First-principles data

nadorite (PbSbO2Cl)
functional: r2SCAN
m*h,b: 0.79 m₀
hole effective mass along the c axis: 3.2 m₀
effective hole mass parallel to a: 4.9 m₀

tetragonal FeCuGdBaO5 [P4mm, No. 99]
functional: HSE06
calculated direct band gap: 3.22 eV

monoclinic PuYK2Se4 [P2/m, No. 10]
functional: r2SCAN+rVV10 shifted to the HSE06 gap
index of refraction at 589 nm almost perpendicular to the ab-plane: 2.23
refractive index at 589 nm for light polarized at 4° to a: 2.52
b-axis refractive index at 589 nm: 2.55

ZnNiVO(PO4)2 [Pnma]
functional: r2SCAN+U
distance to the convex hull: 38 meV per atom
theoretical density: 3.99 g/cc